First-principles data

| Crystal | Symmetry | Functional | Remark | Maximum zone-center phonon frequency (no LO-TO splitting) [cm⁻¹] |
|---|---|---|---|---|
| Ti2NbCN2 | I4/mmm, #139 | DFT-PBEsol | without LO-TO splitting | 658 |
| intermetallic CoCu7 | P21/m, #11 | DFT-PBEsol | without LO-TO splitting | 275 |
| intermetallic Mn2FeCo | I4/mmm, #139 | MEAM (force field) | without LO-TO splitting | 228 |
| intermetallic Ca4Pt2Pd | R-3m, #166 | SevenNet-0 (machine-learned potential) | without LO-TO splitting | 205 |
| intermetallic Co2Ni2Cu3 | R-3m, #166 | SevenNet-0 (machine-learned potential) | without LO-TO splitting | 261 |
| intermetallic CaMg6Zn6 | P6/mmm, #191 | DFT-PBEsol | without LO-TO splitting | 272 |
| intermetallic Y3PdCu2 | P4/mmm, #123 | PET-OMat-S (machine-learned potential) | without LO-TO splitting | 156 |
| Ta7Ni6 | R-3m | MACE-MPA-0 (machine-learned potential) | without LO-TO splitting | 297 |
| Ca5RhPd4 | P4/mmm | SevenNet-l3i5 (machine-learned potential) | without LO-TO splitting | 211 |
| zirconium platinum silicide ZrPtSi | P-62m, #189 | PET-MAD-S 1.6+D3(BJ) (machine-learned potential) | without LO-TO splitting | 378 |
| zirconium gold carbide Zr3AuC | Cmcm, #63 | MACE-MPA-0 (machine-learned potential) | without LO-TO splitting | 410 |
| intermetallic Sr4CaZn | P4/mmm, #123 | PET-MAD-S 1.6 (machine-learned potential) | without LO-TO splitting | 131 |
| bismuth rhodium bromide BiRhBr6 | C2, #5 | rVV10 | without LO-TO splitting | 228 |
| intermetallic TiRuRhZn | F-43m, #216 | DFT-PBEsol | without LO-TO splitting | 218 |
| intermetallic AuNi3Sn3 | Cm, #8 | DFT-PBEsol | without LO-TO splitting | 235 |
| Ti6CSb2 | Fm-3m, #225 | DFT (r2SCAN) | without LO-TO splitting | 568 |
| intermetallic In5Sn2Bi4 | P2/m, #10 | DFT-PBEsol | without LO-TO splitting | 120 |
| Sb3Se4 | R-3m, #166 | rVV10 | without LO-TO splitting | 165 |
| intermetallic TiIrCuAl | F-43m, #216 | PET-OMAD-S (machine-learned potential) | without LO-TO splitting | 303 |
| TlSbTeO6 | P312, #149 | SevenNet-0 (machine-learned potential) | without LO-TO splitting | 606 |
| TiSiSb | P4/nmm, #129 | DFT-PBEsol | without LO-TO splitting | 331 |
| yttrium hafnium nitride Y2Hf2N3 | C2/m, #12 | SevenNet-0 (machine-learned potential) | without LO-TO splitting | 492 |
| Sc4RhPt2Zn | R-3m | PET-MAD-S 1.6 (machine-learned potential) | without LO-TO splitting | 255 |
| La2Pd6B | R-3m | SevenNet-0 (machine-learned potential) | doubtful: it relaxed to a cell whose proportions differ from the given one's by over 8%; without LO-TO splitting | 270 |
| CdHg4SSe4 | Imm2, #44 | DFT-PBEsol | without LO-TO splitting | 232 |
| Y6BSe3S2 | C2/m | MACE-MPA-0 (machine-learned potential) | without LO-TO splitting | 412 |
| Co4Ni | I4/m | PET-OMat-S (machine-learned potential) | without LO-TO splitting | 244 |
| intermetallic Ti4TaAl5 | P4/mmm, #123 | DFT-PBEsol | without LO-TO splitting | 318 |
| CaCo2Si2N | I4/mmm | PET-OMat-S (machine-learned potential) | without LO-TO splitting | 937 |
| intermetallic Ti5Co4Al | P4/mmm, #123 | MACE-MPA-0 (machine-learned potential) | without LO-TO splitting | 317 |
| Cd6SSe4Te | C2, #5 | DFT-PBEsol | without LO-TO splitting | 258 |
| SnSi3C | Imm2, #44 | PET-MAD-S 1.6 (machine-learned potential) | without LO-TO splitting | 597 |